Compound	Space group	Functional	Remark	Enthalpy of formation [eV/atom]
orthorhombic intermetallic V5Ga	#65	DFT (LDA)	doubtful: it includes the strain energy of another functional's geometry	-0.12